- Be4IrAl [F-43m]: DFT (PBEsol) (remark: without LO-TO splitting) highest Γ-point phonon frequency 804 cm^-1
- monoclinic InK2Cl5 [C2, no. 5]: r2SCAN meta-GGA lowest Γ-point phonon frequency excluding acoustic modes (imaginary reported as negative) 53.76 cm^-1